First-principles data

We ran DFT (PBEsol) on titanium aluminide (P4/mmm, #123) (lattice fixed to that of MnAl) and found that its calculated E_gap is 0.00 eV. Experimentally, unstrained TiAl (phase not stated) has a band gap of 0 eV (metallic, no gap).

When ZnCdHgSe3 (P3m1, #156) is calculated with PET-OMat-S (machine-learned potential), the ΔH_f is -0.48 eV atom⁻¹.

When Na2TaNbO6 (R-3) is calculated with DFT (PBEsol), the ρ is 5.823 g/cm^3, the average nearest-neighbor distance is 2.064 Å, the lattice parameter along the a axis is 5.498 Å, the unit cell dimension c is 13.59 Å and the average distance from the Na site to its 3 nearest neighbors is 2.406 Å.

We ran r²SCAN+rVV10 on TiMo2TaTe8 (Pmm2, #25) and found that its calculated E_gap is 0.00 eV.